Cu₂AsO₄Cl (P2₁/m, no. 11) by r2SCAN (remark: the magnetic order is undecided) -> maximum magnetic moment on an individual atom 0.67 Bohr magnetons, magnetisation μ0M 0.00 T
Li2MnTeO6 (P-31c) by r2SCAN+U -> maximum magnetic moment on an individual atom 2.58 Bohr magnetons, magnetisation μ0M 0.00 T, energy gain of the FM state over the most stable alternative spin configuration -3 meV per magnetic atom